First-principles data

formula	space group	case	theory	remark	result
CsMgTlF4	I4mm, No. 107	-	PET-MAD-S 1.6 (machine-learned potential)	without LO-TO splitting	ω_max(Γ) 482 cm⁻¹
NbVF6	I4/mmm, No. 139	-	HSE06	-	K0 79 GPa
Cs2K2OIBr	I4mm, No. 107	fixed Cs2Rb2OIBr cell	PBEsol	without LO-TO splitting	ω_max(Γ) 280 cm⁻¹
PtNiSi	P42/mmc, No. 131	-	HSE06	-	density of states within about 0.2 eV of the Fermi energy 0.234 states/eV per atom
CsKCa2As2	P4mm, No. 99	-	DD-r2SCANH	-	calculated smallest direct gap 2.697 eV
TiIr7	Fm-3m, No. 225	biaxially strained by +2% in the (001) plane	optB88-vdW	-	atomic volume 15 A^3/atom
PbSnSTe	C2/m	-	SevenNet-l3i5 (machine-learned potential)	-	lowest Γ-point phonon frequency excluding acoustic modes (imaginary reported as negative) -31.89 cm⁻¹
Rb2FeBr4	I4/mmm, No. 139	-	MACE-MPA-0 (machine-learned potential)	not the ground state	lowest Γ-point phonon frequency excluding acoustic modes (imaginary reported as negative) 28.34 cm⁻¹
Ti2ZnN	C2/m, No. 12	-	r2SCAN	-	a-axis lattice constant 5.184 Å; cell length b 2.996 Å; c lattice constant 6.876 Å; density 5.628 g/cm^3; average distance from each atom to its closest neighbor 2.248 Å; average bond length from Ti to its 3 closest atoms 2.070 Å
BaCaAg2Te2F2	P4mm, No. 99	-	PBEsol	-	directional harmonic mean hole mass ⟨1/mh*⟩⁻¹ 0.415 m0; polycrystalline shear modulus in the Voigt-Reuss-Hill approximation 20.75 GPa; polycrystalline Young's modulus (Hill) 55.15 GPa; elastic constant C11 92.95 GPa; elastic constant C12 34.98 GPa
LiZrSe2	P-3m1, No. 164	[0001] axis strained uniaxially by +0.75%	r2SCAN	-	avg. transverse strain εT -0.121 %
MgAs2	I4122, No. 98	-	HSE06	-	E_form -0.4 eV per atom
NbSnS2Se2	P-6m2, No. 187	P = 2 GPa	r2SCAN+D3(BJ)	-	atomic volume 21 A^3/atom
LuSc2In2N5	Imm2, No. 44	-	PBEsol	-	K0 193 GPa
1T-NbSe2	P-3m1, No. 164	-	optPBE-vdW	-	density of states within about 0.2 eV of the Fermi energy 0.645 states/eV per atom; average vF 4.249 10⁵ m/s
TiGeO4	Cmmm, No. 65	[001] axis strained uniaxially by -1.5%	r2SCAN	-	calculated bandgap 1.7 eV